DFT results

InGaZnO4 in the R3m structure with 11.1% Se occupancy of the Ga positions (dopant density 1.4×10²¹ cm⁻³), crystal with Ga and Zn in separate layers, periodic array of neutral dopants, at the undoped r2SCAN lattice, site symmetry m, no spin-orbit coupling by TASK on r2SCAN geometries (remark: not checked against measurements; another form is close in energy, and other methods may prefer it) -> calculated first moment of the majority-spin Se p-derived in-gap band, measured from the VBM 0.91 eV, calculated majority-spin Se p gap-level bottom above the VBM 0.86 eV, calculated top of the majority-spin Se p impurity band in the band gap, measured from the valence band maximum 0.93 eV, occupancy of the majority-spin Se p level in the band gap 100 %, on-site Se contribution to the majority-channel Se p state in the forbidden gap 44 %